Calculated properties

1. Ni₅Si (101̄0) surface [P6̄2m], 3.7 Å thick layer: DFT (PBEsol) surface energy 2.69 J/m2
2. CoCu₅Al (100) surface [I4mm], 3.9 Å thick layer: SevenNet-0 (machine-learned potential) surface energy 1.63 J/m2
3. LaBiTe [Pnma], (100) surface, 8.0 Å film: r2SCAN+SOC surface energy 0.92 J/m2
4. NiAlGe [F-43m], (110) surface, 9.9 Å film: DFT (PBEsol) surface energy 1.53 J/m2
5. RuIr₃ (110) surface [P4/mmm], 9.5 Å thick layer: DFT (LDA) (remark: doubtful: it includes the strain energy of another functional's geometry) surface energy 3.54 J/m2
6. Ca₅Mg₄Y (101) surface [P4/mmm], 15.2 Å thick layer: hybrid DFT (HSE06) (remark: doubtful: it includes the strain energy of another functional's geometry) surface energy 0.67 J/m2
7. LaInO (100) surface [P4/nmm], 4.0 Å thick layer: SevenNet-0 (machine-learned potential) surface energy 0.63 J/m2
8. WRuNiSi₃ (112̄0) surface [R3m], 7.8 Å thick layer: DFT (r2SCAN) surface energy 1.85 J/m2
9. Cu₈Si (100) surface [I4/mmm], 3.8 Å thick layer: HSE12 (remark: doubtful: it includes the strain energy of another functional's geometry) surface energy 1.49 J/m2
10. FeCo3Ga2 [P4/mmm], (110) surface, 4.0 Å film: DFT (PBEsol) surface energy 2.00 J/m2
11. Pb₄SnSSe₄ (010) surface [C2/m], 4.3 Å thick layer: hybrid DFT (HSE06) (remark: doubtful: it includes the strain energy of another functional's geometry) surface energy 0.16 J/m2
12. Y₂Zr₂O₇ (010) surface [C2/m], 14.1 Å thick layer: DFT (r2SCAN) surface energy 1.33 J/m2
13. MnNi₃ (100) surface [I4/mmm], 5.3 Å thick layer: hybrid DFT (HSE06) (remark: doubtful: it includes the strain energy of another functional's geometry) surface energy 1.75 J/m2
14. FeCo₄Ni (112̄0) surface [P3m1], 3.7 Å thick layer: hybrid DFT (HSE06) (remark: doubtful: it includes the strain energy of another functional's geometry) surface energy 1.57 J/m2
15. PdNiP (100) surface [P4/nmm], 14.3 Å thick layer: mBEEF (remark: doubtful: it includes the strain energy of another functional's geometry) surface energy 0.71 J/m2
16. VTaO₄ (010) surface [P2₁/c], 7.0 Å thick layer: DFT (r2SCAN) surface energy 1.36 J/m2
17. Ga2Al3As4Sb [Imm2], (010) surface, 4.1 Å film: hybrid DFT (HSE06) surface energy 0.57 J/m2
18. Hf₂TaIr (110) surface [P4/mmm], 6.9 Å thick layer: HSEsol (remark: doubtful: it includes the strain energy of another functional's geometry) surface energy 2.29 J/m2
19. MgTiZn₂ (110) surface [Fm3̄m], 8.9 Å thick layer: DFT (PBEsol) surface energy 1.41 J/m2
20. FeRh₄Si₂ (0001) surface [R3̄m], 6.6 Å thick layer: DFT (PBEsol) surface energy 1.96 J/m2
21. PtSbAs (010) surface [P2₁/c], 9.4 Å thick layer: hybrid DFT (HSE06) (remark: doubtful: it includes the strain energy of another functional's geometry) surface energy 1.11 J/m2
22. Ti₇Ni₃ (101̄0) surface [P6₃mc], 13.5 Å thick layer: hybrid DFT (HSE06) (remark: doubtful: it includes the strain energy of another functional's geometry) surface energy 1.95 J/m2
23. TaNi₂Ga (110) surface [Fm3̄m], 4.2 Å thick layer: DFT (PBEsol) surface energy 2.12 J/m2
24. TaWN (101̄0) surface [P31m], 18.0 Å thick layer: DFT (PBEsol) surface energy 2.82 J/m2